Calculated properties

Compound & System & Theory & Remark & Base-10 logarithm of the unimolecular rate constant from the adsorbed state in s⁻¹ at 250 °C \\
\hline
a-HfO2 with an OH site density of 6.7 sites/nm² & reaction C6H11* + H2 → C6H12 + H* at a full inhibitor layer of 3-hexyne (bound by hexyne + H* → C6H11*; 2.5 per nm²), cell footprint 1.19 nm², gas pressure set to 10 Pa & transition-state theory on optB88-vdW//r2SCAN+rVV10 & r2SCAN+rVV10 missed its lab check on layers' densities and losses; a higher saddle may lie on the way; one patch of a glass that a learned potential made; with estimated vibrations & -17.1 \\